First-principles data

Crystal & Symmetry & Case & Method & Remark & Result \\
\hline
BaAuSn & No. 62 & - & DFT (r2SCAN) & - & lattice parameter a 8.367 Å; cell length b 5.019 Å; unit-cell parameter c 8.244 Å; calculated density 8.692 g cm⁻³; mean nearest-neighbour (NN) spacing 3.063 Å; mean Sn–neighbor distance (4 nearest neighbors) 2.937 Å \\
TaVMo2Mn2Ge2 & No. 115 & periodic 1/1 multilayer & PET-OMat-S (machine-learned potential) & - & B0 179 GPa \\
Mo2RhCo & No. 123 & - & RPA@r²SCAN & - & enthalpy of formation -0.02 eV atom⁻¹ \\
Rh4Co2Al3Pt3 & No. 65 & periodic 2/2 multilayer & DFT (PBEsol) & - & enthalpy of formation -0.40 eV atom⁻¹ \\
Mo2SiP & No. 26 & periodic 1/1 multilayer & hybrid DFT (HSE06) & - & mean atomic volume 14.4 Å^3/atom \\
Ni3GaTe2 & - & 2D sheet, two monolayers stacked with a 180° twist, tellurium above gallium & PBEsol+DMFT & - & maximum long-time d-shell magnetic moment in the paramagnetic phase 0.087 Bohr magnetons; instantaneous d-shell moment (maximum over sites) 0.997 Bohr magnetons; QP mass enhancement 1.312 \\
Lu2NbVCo8 & No. 115 & periodic 1/1 multilayer & PBEsol+SOC & - & density of states N(E) averaged over approximately EF ± 0.4 eV 1.416 states/eV per atom; highest spin moment of any atom 0.828 Bohr magnetons; maximum on-site orbital magnetic moment (absolute value) 0.031 Bohr magnetons \\
InGaPSb & No. 17 & - & PBEsol+D3 & doubtful: it includes the strain energy of another functional's geometry & enthalpy of formation -0.12 eV atom⁻¹ \\